crystal & space group & case & theory & remark & ω_max(Γ) [cm⁻¹] \\
\hline
InRhBr6 & C2, #5 & - & rVV10 & without LO-TO splitting & 241 \\
MgH2CdO2Cl2 & P3m1 & - & r²SCAN+D4 & without LO-TO splitting & 3737 \\
Al6N5P & P31m, #157 & (0001)-plane biaxial strain: -1.2% & r2SCAN & without LO-TO splitting & 754 \\
NbHfK2O6 & Fm-3m, #225 & - & PET-OMAD-S (machine-learned potential) & without LO-TO splitting & 837 \\
Zn8S6TeSe & Pm, #6 & - & MACE-MPA-0 (machine-learned potential) & without LO-TO splitting & 293 \\
YAt3 & Cmcm, #63 & - & rVV10 & without LO-TO splitting & 158 \\
AlNiAgHf & P6_3mc, #186 & - & PBEsol & without LO-TO splitting & 323 \\
Pt3Se4Te2 & P3m1, #156 & +1.6% uniaxial strain parallel to [11-20] & r²SCAN+D3(BJ) & without LO-TO splitting & 216 \\